With BEEF-vdW, we obtain for F6Hg2Nb (P-31m) a density of states within about 0.2 eV of the Fermi level of 0.070 states/eV per atom. Calculations on a film, in (100) orientation, of AuCuSi2Y (thickness: approx. 10 Å) with DFT-HSE06 yield a density of states within about 0.2 eV of the Fermi level of 0.278 states/eV per atom. Calculations on PdAuIn2 (P4/mmm) with DFT (LDA) yield a density of states within about 0.2 eV of the Fermi level of 0.264 states/eV per atom and a mean Fermi velocity of 9.580 10⁵ m/s. Calculations on the (100) surface of Ag7Cu (Cmmm) (7.8 Å thick film) with DFT-HSE06 yield a density of states within about 0.2 eV of the Fermi level of 0.220 states/eV per atom. Calculations on the (110) surface of Ca3ZrPd4 (P4/mmm) (4.8 Å film) with DFT-PBEsol yield a density of states within about 0.2 eV of the Fermi level of 0.533 states/eV per atom. With DFT-r2SCAN, we obtain for the (100) surface of Au5Ag2Al (Pbam) (5.6 Å film) a density of states within about 0.2 eV of the Fermi level of 0.363 states/eV per atom. Calculations on MgSrZn (P4/nmm) with PBEsol+D3(BJ) yield a density of states within about 0.2 eV of the Fermi level of 0.698 states/eV per atom. Calculations on the (110) surface of Mg3La4Ge (P4/mmm) (8.3 Å film) with HSE12s yield a density of states within about 0.2 eV of the Fermi level of 0.830 states/eV per atom. With DFT-r2SCAN, we obtain for the (101) surface of Ru4AuAl5 (P4/mmm) (8.9 Å film) a density of states within about 0.2 eV of the Fermi level of 0.530 states/eV per atom. With DFT-r2SCAN, we obtain for a film, in (010) orientation, of MoNb3Ru2 (t_film ≈ 13 Å, surface ∥ parent {110}_cubic, outermost Ru → Ni) a density of states within about 0.2 eV of the Fermi level of 0.832 states/eV per atom. With DFT-PBEsol, we obtain for the (10-10) surface of AlHf2Ni4Zn (P-3m1) (10.5 Å thick film) a density of states within about 0.2 eV of the Fermi level of 0.578 states/eV per atom. Calculations on the (100) surface of Al2V5 (C2/m) (4.6 Å thick film) with DFT (LDA) yield a density of states within about 0.2 eV of the Fermi level of 1.298 states/eV per atom. With HISS, we obtain for the (100) surface of Pt5W (Cmmm) (7.8 Å thick film) a density of states within about 0.2 eV of the Fermi level of 0.501 states/eV per atom. With DFT-HSE06, we obtain for CLa3Sb (P63/mmc) a density of states within about 0.2 eV of the Fermi level of 0.800 states/eV per atom. Calculations on the (110) surface of Cu2PdY3 (P4/mmm) (4.9 Å thick film) with r2SCAN+rVV10 yield a density of states within about 0.2 eV of the Fermi level of 0.889 states/eV per atom. Calculations on the (001) surface of La2NiAgZn (P21/m) (6.9 Å film) with DFT-r2SCAN yield a density of states within about 0.2 eV of the Fermi level of 0.830 states/eV per atom. Calculations on the (110) surface of Mo4Ta4W3 (C2/m) (8.9 Å thick film) with DFT-HSE06 yield a density of states within about 0.2 eV of the Fermi level of 0.622 states/eV per atom. Calculations on a film, in (010) orientation, of Ir2Ta (roughly 12 Å in thickness, outermost Ir sites occupied by Au) with MS-B86bl yield a density of states within about 0.2 eV of the Fermi level of 0.561 states/eV per atom. With DFT-PBEsol, we obtain for the (311) surface of bcc tantalum (4.5 Å thick film) a density of states within about 0.2 eV of the Fermi level of 1.324 states/eV per atom. Calculations on TaNi2Al (Fm-3m) with DFT-r2SCAN yield a density of states within about 0.2 eV of the Fermi level of 0.551 states/eV per atom and a mean Fermi velocity of 3.737 10⁵ m/s. Calculations on the (11-20) surface of C3Nb3Ti (R3m) (7.7 Å thick film) with rev-vdW-DF2 yield a density of states within about 0.2 eV of the Fermi level of 0.685 states/eV per atom. Calculations on the (100) surface of Al3V5 (I4/mmm) (7.3 Å thick film) with DFT-HSE06 yield a density of states within about 0.2 eV of the Fermi level of 0.529 states/eV per atom. With r2SCAN+SOC, we obtain for the (110) surface of NbRhZr2 (P4/mmm) (11.6 Å thick film) a density of states within about 0.2 eV of the Fermi level of 1.115 states/eV per atom. Calculations on a film, in (100) orientation, of AgNi2Sn (thickness ≈ 9 Å, indexed as {0001} in the underlying hexagonal cell, Bi substituted for the outermost Sn) with vdW-DF2 yield a density of states within about 0.2 eV of the Fermi level of 0.613 states/eV per atom. Calculations on the (100) surface of GaRhZr4 (I422) (13.3 Å thick film) with DFT-PBEsol yield a density of states within about 0.2 eV of the Fermi level of 1.040 states/eV per atom. With r2SCAN+SOC, we obtain for the (110) surface of N5ScZr4 (I4/m) (5.1 Å thick film) a density of states within about 0.2 eV of the Fermi level of 0.326 states/eV per atom. With HISS+SOC, we obtain for the (10-10) surface of ZrNiAuAl (P-3m1) (3.7 Å film) a density of states within about 0.2 eV of the Fermi level of 0.428 states/eV per atom. With mBEEF, we obtain for the (100) surface of AlPt2 (Pnma) (10.8 Å thick film) a density of states within about 0.2 eV of the Fermi level of 0.393 states/eV per atom. With DFT-HSE06, we obtain for the (001) surface of PuSi (Pnma) (11.2 Å film) a density of states within about 0.2 eV of the Fermi level of 0.283 states/eV per atom and a spin polarisation near the Fermi level of 27.74 %. Calculations on the (110) surface of GaIr2Ni5 (Fmmm) (10.4 Å thick film) with HSE12s yield a density of states within about 0.2 eV of the Fermi level of 0.660 states/eV per atom. Calculations on HfNb2Sn (P21/m) with r2SCAN+D3(BJ)+SOC yield a density of states within about 0.2 eV of the Fermi level of 0.792 states/eV per atom. With DFT-HSE06, we obtain for the (100) surface of Cu2La2O5 (Pbam) (5.4 Å thick film) a density of states within about 0.2 eV of the Fermi level of 0.372 states/eV per atom.